DFT results

Pd2PtAl (space group P4/mmm) by PET-OMAD-S (machine-learned potential) -> second-order elastic constant C44 90.55 GPa, νH 0.344, vL (polycrystal) 4.756 km s⁻¹, shear sound speed (polycrystalline) 2.320 km s⁻¹, θD from the mean sound velocity 319.9 K
Ta3W2Ru (space group P4/mmm) by SevenNet-0 (machine-learned potential) -> second-order elastic constant C44 42.60 GPa, νH 0.428, vL (polycrystal) 4.236 km s⁻¹, shear sound speed (polycrystalline) 1.498 km s⁻¹, θD from the mean sound velocity 197.8 K
ordered Mg0.2Cd0.2Hg0.6Se (space group R3m) by PET-OMat-S (machine-learned potential) -> second-order elastic constant C44 12.85 GPa, νH 0.343, vL (polycrystal) 3.145 km s⁻¹, shear sound speed (polycrystalline) 1.537 km s⁻¹, θD from the mean sound velocity 165.8 K
CaTaO3 (space group R3c) by MACE-MPA-0 (machine-learned potential) -> second-order elastic constant C44 74.65 GPa, νH 0.361, vL (polycrystal) 5.899 km s⁻¹, shear sound speed (polycrystalline) 2.752 km s⁻¹, θD from the mean sound velocity 395.8 K
ordered Cd0.75Hg0.25S0.75Te0.25 (space group R3m) by Stillinger-Weber (force field) -> second-order elastic constant C44 27.93 GPa, νH 0.275, vL (polycrystal) 4.070 km s⁻¹, shear sound speed (polycrystalline) 2.268 km s⁻¹, θD from the mean sound velocity 250.7 K
Zr3Pt2NiGa3 (space group P-62m) by PET-OMat-S (machine-learned potential) -> second-order elastic constant C44 89.77 GPa, νH 0.300, vL (polycrystal) 4.850 km s⁻¹, shear sound speed (polycrystalline) 2.592 km s⁻¹, θD from the mean sound velocity 333.8 K
RbBeSb (space group P-6m2) by PET-OMAD-S (machine-learned potential) -> second-order elastic constant C44 14.85 GPa, νH 0.197, vL (polycrystal) 3.917 km s⁻¹, shear sound speed (polycrystalline) 2.405 km s⁻¹, θD from the mean sound velocity 258.2 K
LiHfIrSn (space group F-43m) by DFT (PBEsol) -> second-order elastic constant C44 111.8 GPa, νH 0.279, vL (polycrystal) 4.601 km s⁻¹, shear sound speed (polycrystalline) 2.548 km s⁻¹, θD from the mean sound velocity 333.1 K
Hf2TiSb (space group P4/mmm) by PET-OMat-S (machine-learned potential) -> second-order elastic constant C44 57.56 GPa, νH 0.307, vL (polycrystal) 4.104 km s⁻¹, shear sound speed (polycrystalline) 2.166 km s⁻¹, θD from the mean sound velocity 262.4 K
HgAg2SiTe4 (space group I-42m) by PET-OMat-S+D3(BJ) (machine-learned potential) -> second-order elastic constant C44 16.19 GPa, νH 0.372, vL (polycrystal) 3.111 km s⁻¹, shear sound speed (polycrystalline) 1.406 km s⁻¹, θD from the mean sound velocity 150.4 K
InCuOS (space group R-3m) by DFT (PBEsol) -> second-order elastic constant C44 31.69 GPa, νH 0.433, vL (polycrystal) 4.544 km s⁻¹, shear sound speed (polycrystalline) 1.565 km s⁻¹, θD from the mean sound velocity 217.5 K
TlNaAg2Se2 (space group P-3m1) by DFT (PBEsol) -> second-order elastic constant C44 14.50 GPa, νH 0.324, vL (polycrystal) 2.855 km s⁻¹, shear sound speed (polycrystalline) 1.457 km s⁻¹, θD from the mean sound velocity 169.9 K